Simulation summary

## MoSi2-type CuHf2
PBE results
density of states within about 0.2 eV of the Fermi level: 0.509 states/eV per atom
mean Fermi velocity: 3.914 10⁵ m/s

## NbTiO4 (space group Cmmm)
PBEsol results
density of states within about 0.2 eV of the Fermi level: 0.566 states/eV per atom

## W3Nb (space group P4/mmm), +3% [100]/[001] shear strain
PBE results
density of states within about 0.2 eV of the Fermi level: 0.385 states/eV per atom
mean Fermi velocity: 7.978 10⁵ m/s

## AuV3 (space group Pm-3n), in the V3Co lattice
LDA results
density of states within about 0.2 eV of the Fermi level: 1.529 states/eV per atom
largest spin moment on one atom: 0.000 μB

## Ni3Cu3Sn2 (space group Pmm2), +1.5% shear strain between [010] and [001]
r2SCAN+rVV10 results
density of states within about 0.2 eV of the Fermi level: 0.515 states/eV per atom

## NbTa5 (space group P2/m), +1.5% (001) biaxial strain, out-of-plane dimension fixed
PBE results
density of states within about 0.2 eV of the Fermi level: 1.362 states/eV per atom

## TiPtSi2 (space group Pmn21)
WC results
density of states within about 0.2 eV of the Fermi level: 0.351 states/eV per atom

## Hf2CN (space group R-3m), (0001) in-plane biaxial strain of -3%
PBEsol results
density of states within about 0.2 eV of the Fermi level: 0.227 states/eV per atom
mean Fermi velocity: 8.952 10⁵ m/s
mean in-plane stress, positive in tension: -18.80 GPa